Computed values

Compound; Symmetry; System; Functional; Remark; Result
ZnInGaO4; R3m; Mn on Zn's site, ordered model, charge +1, 4 unpaired electrons; DFT-HSE06; its small supercell probably lowers the symmetry; "shortest Mn–O interatomic distance 1.90 Å; bond-stretching force constant k between Mn and its nearest O neighbor 7.5 eV/Å²; distance from Mn to each of its 2nd to 3rd closest O neighbors 1.97 Å; k_stretch(Mn–O) for the 2nd–3rd closest O atoms to Mn 4.4 eV/Å²; 4th shortest Mn–O interatomic distance 1.98 Å; bond-stretching force constant k between Mn and its 4th closest O atom 4.0 eV/Å²"
4H-silicon carbide; -; Be on the C site (Be_C), 4H polytype, charge +3, spin 1/2, on the quasi-cubic site of C, about C1 symmetry, nucleus: Be with 3 C at 1.83 to 1.84 Å and 6 Si at 2.24 to 2.37 Å, part of the defect, 3.9 Å from the atom with the most spin; DFT-HSE06; -; "isotropic hyperfine coupling constant for ⁹Be -12.6 MHz; dipolar hyperfine coupling constant T of ⁹Be (A∥ = a_iso + 2T) -1.73 MHz; CQ(⁹Be) -0.25 MHz; Voronoi spin population of the atom 0.101 electrons; l = 0 projected spin population in the atom's PAW sphere 0.009 electrons; atomic p spin population ρp (PAW sphere) 0.034 electrons"